Simulation summary

1. SnPb₂Cl₈ (C2/m): r²SCAN+rVV10 mean electron effective mass 1.10 m_e